Computed values

At the r2SCAN level, the (100) surface of YRhGe2 (Immm) shows an electron work function of 4.28 eV.
According to r2SCAN, a (102)-oriented surface of YNiZn (No. 62) (spin-restricted) has an electron work function of 3.37 eV.